First-principles data

At the SCAN level, zinc at the nickel position (next to 4 Mn and 8 Ni) in MnPdNi₆ in P4/mmm (16.7% Zn-doped) shows an average DOS within approximately ±0.4 eV of the Fermi level of 0.834 states/eV per atom, a degree of spin polarisation around E_F of -48.05 %, a net spin magnetisation per cell of 7.028 μB and a max. atomic spin moment m_s of 3.606 μB.
According to DFT-PBEsol, Mg2ScTa in Pmm2 has an average DOS within approximately ±0.4 eV of the Fermi level of 0.949 states/eV per atom.
According to r²SCAN+SOC, Nb2W2Al11Zn in Cm (far pair) has an average DOS within approximately ±0.4 eV of the Fermi level of 0.228 states/eV per atom.
At the revPBE level, Ni₃Si in R3̄m (ε_biaxial = +1.2%, strain plane (111)) (remark: doubtful) shows an average DOS within approximately ±0.4 eV of the Fermi level of 0.527 states/eV per atom.
At the DFT (LDA) level, carbon at the nitrogen position (next to 6 Mo) in ordered W₀.₂₅Mo₀.₇₅N in P6̄m2 (1 out of 16) shows an average DOS within approximately ±0.4 eV of the Fermi level of 0.383 states/eV per atom.
According to DFT-r2SCAN, Fe substituting for Ni in NiO in I4/mmm (under +2.4% of biaxial strain in the (001) plane, 25% Fe) (remark: not the ground state) has an average DOS within approximately ±0.4 eV of the Fermi level of 0.356 states/eV per atom, a degree of spin polarisation around E_F of -99.89 %, a net spin magnetisation per cell of 9.999 μB and a max. atomic spin moment m_s of 3.800 μB.
At the rSCAN level, a neutral Si-on-Sn antisite (site 2 of 4) in SnSi2 in P3m1 (36-atom cell) shows an average DOS within approximately ±0.4 eV of the Fermi level of 0.065 states/eV per atom.
At the AM05 level, a neutral oxygen-site vacancy in rutile RuO₂ (24-site supercell) shows an average DOS within approximately ±0.4 eV of the Fermi level of 0.693 states/eV per atom.
According to DFT-PBEsol, TiTaNbC3 in Pm has an average DOS within approximately ±0.4 eV of the Fermi level of 0.316 states/eV per atom.
At the r²SCAN+SOC level, Co₃NiGeSi₃ in R3 shows an average DOS within approximately ±0.4 eV of the Fermi level of 0.339 states/eV per atom.
According to GFN1-xTB (tight binding), a neutral germanium-site vacancy (site 5 of 9) in ordered Sn₀.₁Ge₀.₉ in Cm (30-site supercell) has an average DOS within approximately ±0.4 eV of the Fermi level of 0.279 states/eV per atom.
At the DFT-PBEsol level, YTaMo3W in R3m shows an average DOS within approximately ±0.4 eV of the Fermi level of 0.577 states/eV per atom and an YTaW₄–YTaMo₄ mixing energy (F4̄3m endmembers as reference) of 2.069 meV per atom.
At the DFT-PBEsol level, ordered Ta₃Sn₀.₅Ge₀.₅ in Pm3̄ (remark: doubtful) shows an average DOS within approximately ±0.4 eV of the Fermi level of 0.887 states/eV per atom.
According to DFT-PBEsol, a neutral Ge vacancy (site 2 of 3) in Sn2Ge3Si7 in P3m1 (36-atom cell) has an average DOS within approximately ±0.4 eV of the Fermi level of 0.213 states/eV per atom.
According to DFT-PBE, Bi2FeRuO6 in R3 has an average DOS within approximately ±0.4 eV of the Fermi level of 0.666 states/eV per atom, a degree of spin polarisation around E_F of -20.63 % and a max. atomic spin moment m_s of 3.681 μB.
At the DFT-PBEsol level, ordered Hf₀.₅Ti₀.₅Si in P2₁/m (+3% biaxial strain in the (100) plane, indexed on the ordered cell) shows an average DOS within approximately ±0.4 eV of the Fermi level of 0.407 states/eV per atom.